DFT results

ZrAuZn2 (F-43m, no. 216), neutral H_i center, 32-site supercell / hybrid DFT (HSE06) / D(E) averaged from about 0.4 eV below to about 0.4 eV above EF: 0.299 states/eV per atom
LaIrPdSb2 (Cmme, no. 67), P_Sb center (4-fold site), 1 in every 12 substituted / DFT (r2SCAN) / a-axis length: 6.521 Å / unit-cell edge length b: 6.535 Å / c: 10.32 Å / ⟨d⟩ from the doped site to its 4 NNs: 2.421 Å / relative change in mean atomic volume: -1.836 %
NaSr2LaS4 (P2/m, no. 10), neutral V_Sr center (site 1 of 2), 32-atom cell, chemical potentials of the pure elements / PBEsol+D3(BJ) (remark: doubtful: it includes the strain energy of another functional's geometry) / formation enthalpy: 7.80 eV
YCuS2 (Pnma), (100) surface, 19.9 Å film / hybrid DFT (HSE06) / average nearest-neighbor distance: 2.396 Å / distance between the top and bottom atomic planes of the slab: 19.07 Å / shortest interatomic contact: 2.287 Å
Mo2AlC (R3m, no. 160), B_C center, 25% B substitution / DFT-PBEsol / D(E) averaged from about 0.4 eV below to about 0.4 eV above EF: 0.548 states/eV per atom
K2PtSb2 (Cmcm, no. 63) / DFT (r2SCAN) / heat of formation: -0.58 eV atom⁻¹
BaPb2Br3I3 (P-6) / PET-OMat-S+D3(BJ) (machine-learned potential) (remark: doubtful: the cell and its end members may not have kept one structure) / mixing energy relative to BaBrI and PbBrI in the P-62m structure: 7.403 meV/atom
ScIr2Ga4 (R-3m, no. 166) / DFT (LDA) / D(E) averaged from about 0.2 eV below to about 0.2 eV above EF: 0.474 states/eV per atom